Calculations on the gas-phase dissociation SnMe3(OiPr) → SnMe2(OiPr) + CH3 with r²SCAN-D4//ωB97X-D3(BJ) (remark: not checked against measurements) yield a 0 K bond dissociation energy of 2.60 eV.
Calculations on LaIr3Ge2 in P6/mmm (r2SCAN structure) with HSE06 + Boltzmann transport with a constant mean free path (remark: not checked against measurements) yield a three-axis average of the transverse orbital MR at a field-mean free path product of 100 T nm of 1.8 %, a three-axis average of the transverse orbital MR at a field-mean free path product of 1000 T nm of 30 %, a three-axis-averaged longitudinal orbital magnetoresistance at Bλ = 100 T·nm of 0.56 % and a three-axis-averaged longitudinal orbital magnetoresistance at Bλ = 1000 T·nm of 11 %.
With PBE0-D3(BJ)//ωB97X-D3(BJ), we obtain for the gas-phase dissociative ionization e⁻ + AlCl2(NC4H8) → AlCl2⁺ + NC4H8 + 2 e⁻ (ligand: pyrrolidino) (remark: not checked against measurements) a thermochemical threshold at 0 K of 11.66 eV.
With transition-state theory on r²SCAN+rVV10, we obtain for the reaction [C5H14NSi]* + Hf(NMe2)4 → NMe2* + [C5H14NSi]Hf(NMe2)3* (Hf(NMe2)4 = tetrakis(dimethylamido)hafnium) at a full inhibitor layer of (dimethylamino)trimethylsilane (bound by SiMe3(NMe2) → SiC5H14N* + ½ H2; 1.8 per nm²) on bare Pt(111) slab (surface cell area 1.67 nm², p = 10 Pa) (remark: not checked against measurements; the product can fall back, so it assumes a further step that takes 1 s; with estimated vibrations) a log₁₀ of the net reaction rate per surface site (s⁻¹) at 150 °C, side reactions ignored of -22.1, a log₁₀ of the net reaction rate per surface site (s⁻¹) at 250 °C, side reactions ignored of -21.4 and a log₁₀ of the net reaction rate per surface site (s⁻¹) at 350 °C, side reactions ignored of -20.8.
With PBEsol ΔSCF on r²SCAN+rVV10 geometries, we obtain for an O atom (bonded to H and C; donating an H bond to O) of intact adsorbed acetic acid on hydroxylated (1̄11) surface of monoclinic HfO₂ with 2.3 terminal and 2.3 bridging OH groups per nm² (adsorbed at an areal density of 0.76/nm²) (remark: not checked against measurements; at best metastable, as a reacted form is lower) a XPS chemical shift of O 1s vs. O bonded to H and C in the free AcOH molecule of -1.92 eV.
With r²SCAN+rVV10, we obtain for the reaction GaCl3(g) → GaCl2* + Cl* (dissociative adsorption) at two bonded surface atoms (bare Si and bare Si) on otherwise H-terminated Si(110) (1.25 nm² slab cell) a ZPE correction to the reaction energy, separated reactants → product of 0.05 eV.
Calculations on the reaction MoCp(CO)* → Mo(CO)* + (Cp)* on Mo(321) with rev-vdW-DF2 (remark: this method puts whole depositions too far uphill) yield a reaction energy with each species adsorbed separately of 0.10 eV.
Calculations on the gas-phase dissociation GeHMe2⁻ → GeHMe⁻ + CH3 with ωB97M-V//ωB97X-D3(BJ) (remark: not checked against measurements) yield a dissociation energy at 0 K of 2.64 eV.
Calculations on V₃CAs in No. 63 (after r2SCAN structural relaxation, unit cell with a < c < b) with DFT-r2SCAN yield a ballistic conductance per unit area across the (111) plane of 0.646 ×10¹⁵ S/m².
With DFT-HSE06, we obtain for Ag incorporated on the In sublattice in ZnInGaO₄ in No. 160 (remark: a charge may not be stable) a most positive stable charge of 2 e.
Calculations on the reaction RhF₂Cl(g) → RhFCl(g) + F(g) with B2GP-PLYP-D3(BJ)//ωB97X-D3(BJ) (remark: not checked against measurements) yield a 0 K bond dissociation energy of 2.88 eV.
Calculations on an O vacancy holding one H in amorphous Ga-Zn oxide (Ga:Zn = 1:1) (+1 charge state, H–Zn bond lengths 1.54 Å and 1.79 Å, shortest H···O distance 2.26 Å) with DFT-r2SCAN (remark: a learned potential made the glass; this method's wavenumbers just missed their lab check) yield a top harmonic frequency among the H vibrations of 1991 1/cm and a H Bader charge of -0.41 e.
With transition-state theory with Eckart tunneling on PBE0-D3(BJ)//ωB97X-D3(BJ), we obtain for the gas-phase ligand exchange Ni(CH2CHCH2)2 + AlH3 → NiH(CH2CHCH2) + AlH2(CH2CHCH2) (remark: not checked against measurements; in ωB97M-V at 300 °C it's limited by the products' separation, so only an upper bound; overstated, as the saddle lies below the reactants; the pair may be trapped as a complex) a log10 k_HPL at 100 °C (k in cm³/molecule/s) of -22.6, a log10 k_HPL at 200 °C (k in cm³/molecule/s) of -19.2, a log10 k_HPL at 300 °C (k in cm³/molecule/s) of -17.0 and a log10 k_HPL at 400 °C (k in cm³/molecule/s) of -15.4.
Calculations on gaseous Ru(allyl)(CO)2⁺ (singlet, cation of: (allyl)dicarbonylruthenium) with ωB97X-D3(BJ) yield a shortest distance from the central ruthenium atom to a ligand carbon atom of 1.837 Å, a max. central atom-ligand distance d(Ru-C) of 2.221 Å, a bond angle ∠(C–Ru–C) of 89 degrees, a smallest C-Ru-allyl angle of 99 degrees and a largest C-Ru-allyl angle of 136 degrees.
With PBE0-D3(BJ), we obtain for gaseous Ru(vtms)(CO)4 (vtms: vinyltrimethylsilane) a shortest Ru-C bond length (center to ligand) of 1.921 Å, a longest Ru-C bond length, centre to ligand of 2.246 Å, an IAO atomic charge at the Ru center of 0.57 e and an atoms-in-molecules (AIM) charge of the central Ru atom of 0.75 e.
Calculations on the reaction Al(C2H5)3Br* + TiBr3* → Al(C2H5)2Br* + Ti(C2H5)Br3* on Al-terminated γ-TiAl(110) with optB88-vdW//rev-vdW-DF2 (remark: the same calculation in rev-vdW-DF2 missed its lab check) yield an activation barrier with respect to the separately adsorbed reactants of 0.29 eV.